DFT results

C15 HfCo$_2$ | LAK | spin magnetic moment μ$_S$ on the hafnium atom: 0.42 μB | spin magnetic moment μ$_S$ on the cobalt atom: 1.66 μB
CsCl-type HfCo | BEEF-vdW | spin magnetic moment μ$_S$ on the hafnium atom: 0.07 μB | spin magnetic moment μ$_S$ on the cobalt atom: 1.14 μB